LAK on r2SCAN geometries predicts that an O atom (bonded to 1 Ga and 3 Zn at 1.84 to 2.14 Å) in amorphous InGaZnO4 (defect-free, quenched sample 3) (remark: such values missed their lab check; a learned potential made the glass) has a quadrupole coupling C_Q of ¹⁷O of -3.71 MHz.